S diffusion along the coincidence interface of Rh(111) with O-terminated α-quartz SiO2(0001), matched at 13:4 surface cells, rotated by 13.9°, SiO2 strained by -1.5% and -1.5% / PBEsol (remark: the same calculation in r2SCAN missed its lab check; an idealized interface) / migration energy of the S–vacancy pair on Rh sites along [-101]: 2.35 eV / migration energy of the S–vacancy pair on Rh sites along [1-21]: 2.35 eV / S interstitial(cy) migration barrier along [-101]: 1.12 eV / S interstitial(cy) migration barrier along [1-21]: 1.12 eV